DFT-r2SCAN predicts that hexagonal Zn3Zr4 (P6/mmm, #191) has a mean atomic volume of 18.8 Å^3/atom.